Crystal & Space group & Method & Pugh ratio (K/G) & Compressional wave velocity [km/s] & Shear-wave speed cs [km/s] & Average acoustic velocity [km/s] & Debye temperature [K] & κph,min [W/(m K)] \\
\hline
tetragonal Ag4SeS & P4mm, no. 99 & r2SCAN meta-GGA & 2.58 & 2.44 & 1.23 & 1.38 & 143 & 0.33 \\